DFT results

- α-quartz SiO2 (P3221), F on O's site next to Sn on Si's site, net spin 0 μB at charge +1 and 1 μB at charge 0, in a metastable form at charge +1: HSE06 + one-dimensional multiphonon theory (remark: it has rearranged away from the named sites; such values missed their lab check badly, and real capture can be far faster) direct multiphonon hole capture cross-section at 300 K, charge state 0 1.7e-22 cm², direct multiphonon hole capture cross-section at 150 K, charge state 0 4.9e-23 cm², direct multiphonon hole capture cross-section at 450 K, charge state 0 6.7e-22 cm², hole trapping coefficient at 300 K via direct multiphonon emission, trap charge state 0 prior to capture 9.9e-16 cm³/s, apparent activation energy E$_σ$ for hole capture at charge 0, from the cross-section near 300 K 0.07 eV
- bixbyite In$_2$O$_3$ (#206), $\mathrm{V_{In}}$–$\mathrm{Ga_{In}}$ complex, on the In site with 6 O neighbours at a mean 2.19 Å and the In site with 6 O neighbours at a mean 2.19 Å, net spin 2 μB at charge +1 and 1 μB at charge 0: r2SCAN + one-dimensional multiphonon theory with HSE06 coupling (remark: the same atoms are lower as another defect; the host also self-traps holes; such values missed their lab check badly, and real capture can be far faster) direct multiphonon hole capture cross-section at 300 K, charge state 0 6.9e-16 cm²
- baddeleyite-type HfO$_2$, $\mathrm{V_{O}}$–$\mathrm{Ti_{Hf}}$ complex, on the O site with 3 Hf neighbours at a mean 2.08 Å, net spin 0 μB at charge +2 and 1 μB at charge +1: HSE06 + one-dimensional multiphonon theory (remark: other routes probably dominate; such values missed their lab check badly, and real capture can be far faster) direct NMP electron capture cross section, 300 K, charge state +2 1.2e-18 cm², direct NMP electron capture cross section, 150 K, charge state +2 5e-19 cm², direct NMP electron capture cross section, 450 K, charge state +2 5.1e-18 cm², nonradiative electron capture coefficient at 300 K, direct multiphonon emission, for a center initially in charge state +2 1.1e-11 cm³/s, E$_a$ of the electron capture cross section around 300 K, defect initially in charge state +2 0.07 eV
- 4H-SiC (P63mc), Al on C's site, on the hexagonal site of C, net spin 1 μB at charge 0 and 0 μB at charge -1, in a metastable form at charge -1: HSE06 + one-dimensional multiphonon theory (remark: the same atoms are lower as another defect; other routes probably dominate; such values missed their lab check badly, and real capture can be far faster) direct NMP electron capture cross section, 300 K, charge state 0 6.5e-20 cm², direct NMP electron capture cross section, 150 K, charge state 0 5.6e-20 cm², direct NMP electron capture cross section, 450 K, charge state 0 1.1e-19 cm², nonradiative electron capture coefficient at 300 K, direct multiphonon emission, for a center initially in charge state 0 1.3e-12 cm³/s, E$_a$ of the electron capture cross section around 300 K, defect initially in charge state 0 0.02 eV
- zinc-blende AlAs (F-43m), vacancy of As, net spin 0 μB at charge +1 and 1 μB at charge 0: r2SCAN + one-dimensional multiphonon theory with HSE06 coupling (remark: one charge is never the lowest (negative U); the carrier changes its orbital on the way; from an extrapolated curve; such values missed their lab check badly, and real capture can be far faster) direct multiphonon hole capture cross-section at 300 K, charge state 0 2.2e-17 cm²
- C-type Y$_2$O$_3$, $\mathrm{Cu_{Y}}$, on the Y site with 6 O neighbours at a mean 2.28 Å, net spin 2 μB at charge 0 and 1 μB at charge -1, in a metastable form at charge -1: DD-r2SCAN + one-dimensional multiphonon theory with HSE06 coupling (remark: the host also self-traps holes; from an extrapolated curve; other routes probably dominate; such values missed their lab check badly, and real capture can be far faster) direct multiphonon hole capture cross-section at 300 K, charge state -1 3.6e-17 cm²
- wurtzite GaN, $\mathrm{H_{i}}$–$\mathrm{P_{N}}$ complex, net spin 1 μB at charge 0 and 0 μB at charge -1, in a metastable form at charge -1: r2SCAN + one-dimensional multiphonon theory with HSE06 coupling (remark: one charge is never the lowest (negative U); such values missed their lab check badly, and real capture can be far faster) direct NMP electron capture cross section, 300 K, charge state 0 2.9e-16 cm²
- beta-Si$_3$N$_4$, $\mathrm{H_{i}}$–$\mathrm{Al_{Si}}$ complex, net spin 0 μB at charge 0 and 1 μB at charge -1, in a metastable form at charge -1: HISS + one-dimensional multiphonon theory with HSE06 coupling (remark: one charge is never the lowest (negative U); from an extrapolated curve; such values missed their lab check badly, and real capture can be far faster) direct NMP electron capture cross section, 300 K, charge state 0 1.7e-18 cm²
- rutile TiO2 (P42/mnm), Tc on Ti's site, net spin 1 μB at charge +2 and 2 μB at charge +1: HSE06 + one-dimensional multiphonon theory (remark: depends on the cell's size; from an extrapolated curve; other routes probably dominate; such values missed their lab check badly, and real capture can be far faster) direct NMP electron capture cross section, 300 K, charge state +2 1.5e-22 cm², direct NMP electron capture cross section, 150 K, charge state +2 9e-23 cm², direct NMP electron capture cross section, 450 K, charge state +2 3.6e-22 cm², nonradiative electron capture coefficient at 300 K, direct multiphonon emission, for a center initially in charge state +2 1.9e-15 cm³/s, E$_a$ of the electron capture cross section around 300 K, defect initially in charge state +2 0.04 eV
- wurtzite AlN, $\mathrm{V_{N}}$–$\mathrm{Ge_{Al}}$ complex, net spin 0 μB at charge +2 and 1 μB at charge +1: DD-r2SCAN + one-dimensional multiphonon theory with HSE06 coupling (remark: from an extrapolated curve; other routes probably dominate; such values missed their lab check badly, and real capture can be far faster) direct NMP electron capture cross section, 300 K, charge state +2 5.5e-23 cm²
- diamond-cubic Ge (#227), $\mathrm{Al_{Ge}}$–$\mathrm{Al_{Ge}}$ complex, net spin 0 μB at charge 0 and 1 μB at charge -1: HISS + one-dimensional multiphonon theory with HSE06 coupling (remark: a lower electronic state was found; the pair isn't bound at some charges; the carrier changes its orbital on the way; from an extrapolated curve; such values missed their lab check badly, and real capture can be far faster) direct NMP electron capture cross section, 300 K, charge state 0 5.7e-20 cm²
- ZnGaInO$_4$ (#10), $\mathrm{F_{i}}$–$\mathrm{F_{O}}$ complex, with its cations ordered, on the O site with 2 Ga + 2 Zn neighbours at a mean 1.99 Å, net spin 2 μB at charge +2 and 1 μB at charge +1, in a metastable form at charge +1: HSE06 + one-dimensional multiphonon theory (remark: from an extrapolated curve; other routes probably dominate; such values missed their lab check badly, and real capture can be far faster) direct NMP electron capture cross section, 300 K, charge state +2 4.9e-22 cm², direct NMP electron capture cross section, 150 K, charge state +2 1.4e-23 cm², direct NMP electron capture cross section, 450 K, charge state +2 9.1e-21 cm², nonradiative electron capture coefficient at 300 K, direct multiphonon emission, for a center initially in charge state +2 1.1e-14 cm³/s, E$_a$ of the electron capture cross section around 300 K, defect initially in charge state +2 0.18 eV
- cubic Sc$_2$O$_3$, $\mathrm{V_{O}}$, net spin 0 μB at charge +2 and 1 μB at charge +1: r2SCAN + one-dimensional multiphonon theory with HSE06 coupling (remark: other routes probably dominate; such values missed their lab check badly, and real capture can be far faster) direct multiphonon hole capture cross-section at 300 K, charge state +1 1.3e-23 cm²
- hexagonal La$_2$O$_3$, $\mathrm{Ge_{La}}$, net spin 1 μB at charge 0 and 0 μB at charge -1, in a metastable form at charge -1: r2SCAN + one-dimensional multiphonon theory with HSE06 coupling (remark: one charge is never the lowest (negative U); the host also self-traps holes; other routes probably dominate; such values missed their lab check badly, and real capture can be far faster) direct multiphonon hole capture cross-section at 300 K, charge state -1 1e-14 cm²
- ordered Hf$_{0.5}$Zr$_{0.5}$O$_2$ (#7), $\mathrm{Ag_{Hf}}$, net spin 0 μB at charge -1 and 1 μB at charge -2: HISS + one-dimensional multiphonon theory with HSE06 coupling (remark: the host also self-traps holes; other routes probably dominate; depends on where the coupling is taken; such values missed their lab check badly, and real capture can be far faster) direct multiphonon hole capture cross-section at 300 K, charge state -2 1.4e-17 cm²
- α-Al2O3 (R-3c), Cu on Al's site, net spin 1 μB at charge -1 and 0 μB at charge -2: r2SCAN + one-dimensional multiphonon theory with HSE06 coupling (remark: from an extrapolated curve; other routes probably dominate; such values missed their lab check badly, and real capture can be far faster) direct multiphonon hole capture cross-section at 300 K, charge state -2 4.3e-24 cm²
- wurtzite ZnO, $\mathrm{Mo_{Zn}}$, net spin 0 μB at charge +4 and 1 μB at charge +3: DD-r2SCAN + one-dimensional multiphonon theory with HSE06 coupling (remark: an unsure charge correction; from an extrapolated curve; other routes probably dominate; such values missed their lab check badly, and real capture can be far faster) direct NMP electron capture cross section, 300 K, charge state +4 9.8e-22 cm²
- BN (F-43m), vacancy of B, net spin 2 μB at charge -1 and 1 μB at charge -2: HSE06 + one-dimensional multiphonon theory (remark: the carrier changes its orbital on the way; from an extrapolated curve; other routes probably dominate; such values missed their lab check badly, and real capture can be far faster) direct multiphonon hole capture cross-section at 300 K, charge state -2 4.9e-23 cm², direct multiphonon hole capture cross-section at 150 K, charge state -2 8.8e-23 cm², direct multiphonon hole capture cross-section at 450 K, charge state -2 5.1e-23 cm², hole trapping coefficient at 300 K via direct multiphonon emission, trap charge state -2 prior to capture 5.7e-16 cm³/s, apparent activation energy E$_σ$ for hole capture at charge -2, from the cross-section near 300 K -0.01 eV
- rutile SnO$_2$, $\mathrm{Ni_{Sn}}$, net spin 3 μB at charge -1 and 2 μB at charge -2: HISS + one-dimensional multiphonon theory with HSE06 coupling (remark: the spin is unsure; other routes probably dominate; such values missed their lab check badly, and real capture can be far faster) direct NMP electron capture cross section, 300 K, charge state -1 6.2e-23 cm², direct multiphonon hole capture cross-section at 300 K, charge state -2 1.3e-18 cm²
- ZB GaAs, $\mathrm{V_{As}}$–$\mathrm{N_{As}}$ complex, net spin 1 μB at charge 0 and 0 μB at charge -1, in a metastable form at charge 0: HISS + one-dimensional multiphonon theory with HSE06 coupling (remark: one charge is never the lowest (negative U); one vibration describes it poorly; from an extrapolated curve; such values missed their lab check badly, and real capture can be far faster) direct multiphonon hole capture cross-section at 300 K, charge state -1 4.5e-15 cm²
- beta-Ga$_2$O$_3$ (#12), $\mathrm{H_{i}}$–$\mathrm{V_{Ga}}$ complex, on the Ga site with 4 O neighbours at a mean 1.84 Å, net spin 2 μB at charge 0 and 1 μB at charge -1, in a metastable form at charge 0: DD-r2SCAN + one-dimensional multiphonon theory with HSE06 coupling (remark: one charge is never the lowest (negative U); the spin is unsure; the carrier changes its orbital on the way; the host also self-traps holes; from an extrapolated curve; near or past the s-wave limit, so it only shows fast capture; such values missed their lab check badly, and real capture can be far faster) direct multiphonon hole capture cross-section at 300 K, charge state -1 1.9e-14 cm²
- zircon-type HfSiO$_4$, $\mathrm{Fe_{Hf}}$, net spin 7 μB at charge +1 and 6 μB at charge 0, in a metastable form at charge +1: HISS + one-dimensional multiphonon theory with HSE06 coupling (remark: the spin is unsure; from an extrapolated curve; near or past the s-wave limit, so it only shows fast capture; such values missed their lab check badly, and real capture can be far faster) direct multiphonon hole capture cross-section at 300 K, charge state 0 1.5e-14 cm²
- rhombohedral AlLaO$_3$ (#167), $\mathrm{Cu_{Al}}$, net spin 1 μB at charge +1 and 2 μB at charge 0: DD-r2SCAN + one-dimensional multiphonon theory with HSE06 coupling (remark: from an extrapolated curve; such values missed their lab check badly, and real capture can be far faster) direct multiphonon hole capture cross-section at 300 K, charge state 0 6.2e-16 cm²
- 2H-WS$_2$, $\mathrm{Cl_{S}}$, net spin 0 μB at charge +1 and 1 μB at charge 0: r2SCAN + one-dimensional multiphonon theory with HSE06 coupling (remark: from an extrapolated curve; near or past the s-wave limit, so it only shows fast capture; such values missed their lab check badly, and real capture can be far faster) direct NMP electron capture cross section, 300 K, charge state +1 1.8e-13 cm²